Pt2Y2Si3 in Cmcm, #63
functional: DFT (r2SCAN)
first-neighbor distance r(Si–Si): 2.33 angstrom
NN Pt–Si separation: 2.44 angstrom
NN Y–Si separation: 2.91 angstrom

Zn4AuCu4 in I4/mmm, #139
functional: DFT (r2SCAN)
first-neighbor distance r(Cu–Cu): 2.55 angstrom
NN Cu–Zn separation: 2.62 angstrom
NN Au–Zn separation: 2.64 angstrom

Y3Mn2Ru4 in P-1
functional: DFT (r2SCAN)
NN Mn–Ru separation: 2.63 angstrom
first-neighbor distance r(Mn–Mn): 2.64 angstrom
first-neighbor distance r(Ru–Ru): 2.64 angstrom
NN Y–Ru separation: 3.06 angstrom

Pt4PdFeP in P4/mmm, #123
functional: DFT (r2SCAN)
NN Pt–P separation: 2.43 angstrom
NN Fe–Pt separation: 2.76 angstrom
NN Pd–Pt separation: 2.76 angstrom